Calculated properties

HSE06 hybrid DFT gives a S–Si defect pair (S_O–Si_Hf) in baddeleyite-type hafnium oxide (charge +1, spin 1/2, on the O site with 4 Hf at a mean 2.20 Å, about C1 symmetry, nucleus: O with 3 Hf at 2.12 to 2.19 Å and 1 S at 2.35 Å, 2.35 Å from the atom with the most spin) (remark: this charge is never the stable one) a principal component of A(¹⁷O) with the smallest absolute value of -23.7 MHz, a ¹⁷O principal hyperfine coupling constant (middle by magnitude) of -24.2 MHz, a largest-magnitude principal value of the ¹⁷O hyperfine tensor of -201 MHz and a core contribution to the ¹⁷O Fermi contact term of 50.5 MHz.
PBE0-D3(BJ)/SMD//B3LYP-D4 predicts that Si–O bond cleavage in SiF3-OSi(OH)3 (a cluster model of SiO2) by HF2⁻ in aqueous solution (no further explicit waters, etchant at 1 mol/L, associative path) (remark: this method missed its lab check; with so few waters the separated reactants lie too high, so the etchant seems too reactive) has a free energy of the product complex with respect to the isolated reactants at 25 °C of -42.9 kJ mol⁻¹.
DD-RSH-CAM predicts that a C-on-Al substitution (C_Al) in ordered In0.25Al0.75As (#215) (an ordered alloy) (remark: this method missed its lab check on levels) has a 300 K emission peak width (FWHM) for capture of a VBM hole by the 0 charge state of 0.25 eV.
ωB97M-V/C-PCM//B3LYP-D4 gives the aqueous cleavage of the In-O bond of In(OH)2(H2O)-OZn(OH)(H2O)2 (a cluster model of an oxide of In, Ga, Zn or Sn, such as IGZO or ITO) by water (3 further explicit waters, in pure water, hydrolysis) (remark: this method missed its lab check; the metal has fewer neighbors than in many solids, so may react far more easily than its film; the metal may hold too few waters; ωB97M-V's barriers on metals are below measured ones; forms with a further bridge, which can be much lower, were left out) a free energy of activation ΔG_act (25 °C, max. rise from reactants or any prior minimum) of 34.8 kJ mol⁻¹ and a log10(k_Eyring/s⁻¹) per bond at 25 °C in pure water of 6.7.
r2SCAN on HSE06 geometries predicts that an Ir-on-Al substitution (Ir_Al) in α-alumina (#167) (charge -3, spin 1/2, about C1 symmetry, nucleus: Al with 3 O at 1.79 to 1.81 Å, 2.34 Å from the atom with the most spin) (remark: this charge is never the stable one) has a net unpaired spin inside the atomic Voronoi polyhedron of -0.006 electrons.
TASK on r2SCAN+rVV10 geometries gives a shorted capacitor of wurtzite Al0.67Sc0.33N (0001) on Mo(110) and under W(110) (8 cation planes thick, ordered alloy with zigzag chains of the rarer cation, bcc Mo and bcc W strained to fit the film, abrupt single-domain model, polarized toward the top interface) (remark: not checked against measurements) an electric field across the film thickness (negative when opposing the polarisation) of 2.6 MV/cm.
r2SCAN+rVV10 gives the ligand transfer Cl* + Zn(C2H5)2 → C2H5* + ZnCl(C2H5), which hands C2H5 to a top La atom (originally bonded to 8 Cl) on LaCl3(10-10) slab (1.96 nm² cell) an interatomic C-La distance in the activated complex (bond made by the reaction) of 2.51 Å, an interatomic Zn-Cl distance in the activated complex (bond made by the reaction) of 2.49 Å, a r(Zn-C) at the TS, bond broken of 2.77 Å, a r(Cl-La) at the TS, bond broken of 3.11 Å and a lower bound on the imaginary-mode wavenumber of the transition state of 61 cm⁻¹.
a mean-field microkinetic model on RPBE//rev-vdW-DF2 (worse than guessing on published processes) gives thermal ALD of CoSi2 on Co/Si-terminated CoSi2(110) from Co(Me-amd)2, then SiH3N(CH3)2 (doses: 10 Pa for 2 s then 100 Pa for 10 s, with 5 s purges, Me-amd: N,N'-dimethylacetamidinate) (remark: this model missed its lab check; the model has no sink for the precursor's carbon, so any that stays limits growth; no growth of CoSi2, with solid C favoured; that may be false, as this functional puts deposition too far uphill) a net growth per cycle of cobalt at a deposition temperature of 300 °C of 0.00 atoms/nm², a net growth per cycle of silicon at a deposition temperature of 300 °C of 0.0060 atoms/nm², a net growth per cycle of cobalt at a deposition temperature of 400 °C of 0.00 atoms/nm² and a net growth per cycle of silicon at a deposition temperature of 400 °C of 0.0056 atoms/nm².
PBE0-D3(BJ)//ωB97X-D3(BJ) predicts that the prereaction complex for gas-phase formation of Mo(NH2)2Cl2 and HCl from Mo(NH2)Cl3 and NH3 by protonolysis (triplet) (remark: not checked against measurements) has a relative enthalpy ΔH at 298 K (isolated reactants taken as zero) of -117.9 kJ mol⁻¹.
PBEsol ΔSCF on r2SCAN geometries gives an N atom (bonded to 5 Ti at 2.04 to 2.20 Å; 2.3 Å from the defect's centre; in the electrode's outer plane) at Si on Al's site (2.2 Å into the amorphous Al2O3 from the electrode's outer plane) in a stack of amorphous Al2O3 between TiN(001) electrodes with 5.2 more O per nm² (remark: atoms' shifts narrowly missed their lab check; one small model of the interface; the stack has a lower, rebuilt form) a ΔE_B(N 1s) relative to the same atom in the defect-free system of 0.06 eV, an initial-state contribution to the N 1s core-level shift relative to the same atom without the defect of 0.06 eV and a contribution of final-state screening to the nitrogen 1s XPS shift compared with the same atom without the defect of 0.00 eV.
r2SCAN on HSE06 geometries gives S on P's site next to a vacancy of Ga in zinc-blende GaP (F-43m) (charge -1, spin 1/2, about Cs symmetry, nucleus: P with 4 Ga at 2.36 to 2.41 Å, 3.98 Å from the atom with the most spin, mean of 2 alike) a net unpaired spin inside the atomic Voronoi polyhedron of 0.039 electrons.
PW6B95-D3(BJ)//ωB97X-D3(BJ) predicts that the abstraction reaction H + Ta(N(CH3)2)5 → Ta(CH3NCH2)(N(CH3)2)4 + H2 (gas phase) (remark: the same calculation in ωB97M-V missed its lab check on activation energies) has an enthalpic barrier at 298 K from infinitely separated reactants along the doublet reaction path of -1.4 kJ mol⁻¹.
HSE06 hybrid DFT predicts that an O vacancy near the interface of monoclinic ZrO2(001) on amorphous SiO2 (4.6 Å into the amorphous SiO2 from interface 2, at a site bonded to 2 Si) (remark: one site in one model; not converged with the cell's size; this method missed its lab check) has a Hubbard U of the defect level, U_eff, with q = +1 as the middle charge state of -1.73 eV.
r2SCAN on r2SCAN+rVV10 geometries gives a Br atom (in Br2Si; bonded to Si, and to Ir of the surface) of reacted SiBr4 (split into Br2Si (on Ir and O) and 2 × Br (on Ir)) on Ir(111)-(2×2) with 0.25 ML of O in fcc sites (coverage 0.98 per nm²) (remark: other products may be lower) a net Bader charge of the bromine atom in the ground state of -0.45 e, a Bader atomic charge q(Br) in the core-hole final state, hole charge counted of 0.03 e and an extra electrons in the adsorbate's Bader volumes with the core hole relative to the ground state (overestimate of charge transfer) of 0.75.
r2SCAN+rVV10 predicts that wurtzite ZnO with Li on 8.33% of the cation sites and Y on 8.33% of the cation sites (stress-free, one quasi-random Zn40Li4Y4O48 cell) has an average Bader charge of Zn of 1.28 e, an average Bader charge of Li of 0.89 e, an average Bader charge of Y of 2.15 e and an average Bader charge of O of -1.32 e.
r2SCAN on r2SCAN+rVV10 geometries predicts that a surface Si atom (bonded to 3 Si, and to Ti of the adsorbate; 0.2 Å below the adsorbate-free surface's top heavy atom) beside the adsorbed product of the step Ti(NMe2)4 → Ti(NMe2)3* + NMe2* on bare Si(100), with buckled dimers (p(2×2)) (coverage 0.85 per nm²) (remark: the product may have lower forms) has a net Bader charge of the silicon atom in the ground state of -0.22 e and a Bader atomic charge q(Si) in the core-hole final state, hole charge counted of -1.38 e.
r2SCAN meta-GGA predicts that a Ga atom (bonded to 4 O; 2.84 Å from the defect) at an O vacancy holding two H (charge +2; as one H on metal and a hydroxyl; the missing O was bonded to 3 Ga; nearest metals Ga at 1.6 Å, Ga at 2.6 Å, Ga at 3.0 Å, Ga at 3.3 Å and Ga at 3.3 Å) in a-GaZnO (Ga:Zn = 5:1) (remark: such values missed their lab check; a learned potential made the glass) has a ⁷¹Ga quadrupolar coupling constant C_Q of -19.3 MHz and a η (EFG) of 0.63.
HSE06 on r2SCAN geometries gives interstitial Zn in amorphous SrTiO3 (Fermi level at mid-gap) (remark: not checked against measurements; a learned potential made the glass) a stable charge state q of 2 e.
DFT (PBEsol) gives a superlattice of alternating (100) layers of anatase TiO2 and GeO2 (2 and 2 cation planes in turn, stress-free, space group Pmna, the ideal anatase cell's axes) (remark: not checked against measurements) a lattice constant a of 3.731 Å, a unit-cell edge length b of 3.773 Å, a cell parameter along the c axis of 9.322 Å and a volume per formula unit of 32.80 Å³.
LAK with a full core hole on r2SCAN geometries gives an O atom (of a hydroxyl; neighbours In at 2.14 Å (which has 5 O), In at 2.27 Å (6 O), In at 2.42 Å (6 O); H at 1.015 Å; 1.02 Å from the defect) at interstitial H (charge +1; as a hydroxyl; nearest metals In at 2.5 Å, In at 2.6 Å, In at 2.7 Å, In at 2.8 Å and In at 2.9 Å) in amorphous In2O3 (1 eV broadening, energy scale calibrated to ZnO's measured peak) (remark: not checked against measurements; a learned potential made the glass) an O K-edge absorption intensity at the top of peak 1 of 2 (as a cross section) of 0.97 Mb and an O K-edge XAS intensity at the top of peak 2 of 2 (as a cross section) of 1.61 Mb.
LAK on r2SCAN geometries gives an O atom (bonded to 1 In, 1 Ga and 1 Zn; 3.80 Å from the defect) at an O vacancy (charge +2; the missing O was bonded to 1 In and 2 Ga; nearest metals Ga at 2.0 Å, In at 2.4 Å, Ga at 3.0 Å, Ga at 3.1 Å and Ga at 3.2 Å) in amorphous InGaZnO_x (In/Ga/Zn molar ratio 1/2/1) (remark: such values missed their lab check; a learned potential made the glass) a ¹⁷O C_Q of -4.32 MHz.
r2SCAN meta-GGA predicts that a S–Ga defect pair (S_O–Ga_i) in β-gallium oxide (charge +3, on the Ga site with 4 O at 1.84 to 1.87 Å and the O site with 3 Ga at 1.84 to 1.94 Å) (remark: such values missed their lab check, which had only other elements) has a Ga 2p initial-state CLS (binding-energy scale, perfect-crystal reference) of one atom at a distance of 6.4 Å from the defect centre of 1.04 eV.
rev-vdW-DF2 gives HI adsorbed on Ru(0001) precovered with 1.3 PhEt per nm² (1.59 nm² cell, PhEt: ethylbenzene) (remark: this method missed its lab check on clean surfaces; an adsorbed state may be short-lived; the clean surface's cell may differ in width) a coverage-induced change in adsorption energy from the clean surface (positive if weaker) of -0.02 eV.
rev-vdW-DF2 predicts that *MoOCl4 → *MoOCl3 + *Cl on CH3*-precovered Mo(321), 7.2 CH3* nm⁻² (1.11 nm² cell) (remark: the saddle has no imaginary mode on a rigid slab; the layer rearranges into a higher form than its reference, and a lower one may exist; the search may have missed a lower arrangement of the layer) has a d(Mo–Cl) at the transition state for the bond being cleaved of 2.95 Å, a net Bader charge of the adsorbate at the transition state of -2.28 e and a ZPE difference between transition state and initial state of -0.02 eV.
rev-vdW-DF2 gives SiH3SiHSiH3(ads) on C54-TiSi2(111) (Si-term., 5.9 I/nm² preadsorbed) (1.36 nm² cell) (remark: the surface itself rearranges; the layer rearranges into a higher form than its reference, and a lower one may exist; the layer has a lower arrangement that the search missed) a net atoms-in-molecules (AIM) charge of the adsorbate of -0.01 e, a work-function difference between the surface with and without the adsorbate of -0.18 eV and a harmonic ν_max of the adsorbate of 2210 cm⁻¹.
rev-vdW-DF2 gives the band of the Hf-O stretch of OH bonded to Hf (mixed with the motion of the slab's own bonds; Hf-O stretch of O bonded to Hf and Si; 2 modes per cell) at the reacting site after the step O-HfI3* + H2O → O-HfI2(OH)* + HI (earlier: HfI4 binds at O-H and loses I as HI) on α-cristobalite SiO2(101) with 4.9 single silanols per nm² (1.6 nm² cell) (remark: the product may have lower forms) a bond length averaged over the stretching bonds of 1.985 Å.
rev-vdW-DF2 predicts that an ordered monolayer of the thiol C12H10S (R-SH → RS* + ½ H2, R = biphenyl-4-yl) on bare Ta(110) (remark: not checked against measurements; a small difference, which magnifies errors; at one density or more, a packing with broken molecules is lower, so the layer may not last) has a differential reaction energy per molecule from 3.72 to 4.35 molecules/nm² (negative = favorable) of -3.3 eV.
HSE06 on r2SCAN geometries gives interstitial Ag in amorphous ZrSiO4 (mean over cells' lowest sites) (remark: not checked against measurements; a learned potential made the glass) a charge-state transition level (2+/+) referenced to the VBM of 0.48 eV.
DD-PBE0 on HSE06 geometries gives a Zn-on-Y substitution (Zn_Y) in C-type yttrium oxide (charge 0, spin 1/2, on the Y site with 6 O at a mean 2.28 Å, about C1 symmetry, nucleus: Zn with 4 O at 2.00 to 2.21 Å, part of the defect, 2.86 Å from the atom with the most spin) (remark: a lower, rearranged state exists) a net unpaired spin inside the atomic Voronoi polyhedron of -0.003 electrons.
RPBE//rev-vdW-DF2 gives the formation of SiIN(C(CH3)(NCH(CH3)2))(CH(CH3)2)* and I* from SiI2N(C(CH3)(NCH(CH3)2))(CH(CH3)2)* on the CoSi(100) surface terminated by Co and Si atoms (remark: close to its periodic image, so may depend on the cell's size) an energy barrier for the surface reaction from the adsorbed initial state of 0.16 eV.
B3LYP-D4/C-PCM gives the fourth transition state in the aqueous cleavage of the Si-O bond of SiF3-OAl(OH)2(H2O) (a cluster model of a silicate of Al) by HF (3 further explicit waters, etchant at 1 mol/L, associative path; at this point: H transfer) a Si–O distance to the leaving group of 1.850 Å and a modulus of the imaginary frequency ω_i of 576 cm⁻¹.
ωB97M-V//ωB97X-D3(BJ) predicts that the gas-phase protolysis Mo((CH3)3CN)2(N(CH3)2)2 + HI → Mo((CH3)3CN)2(N(CH3)2)I + HN(CH3)2 (remark: this method missed its lab check on transition metals' reaction enthalpies) has a Δ_rH(298 K) of -85.2 kJ mol⁻¹, a reaction Gibbs energy Δ_rG at 100 °C and 1 bar of -92.0 kJ mol⁻¹, a reaction Gibbs energy Δ_rG at 200 °C and 1 bar of -94.0 kJ mol⁻¹, a reaction Gibbs energy Δ_rG at 300 °C and 1 bar of -96.0 kJ mol⁻¹ and a reaction Gibbs energy Δ_rG at 400 °C and 1 bar of -97.8 kJ mol⁻¹.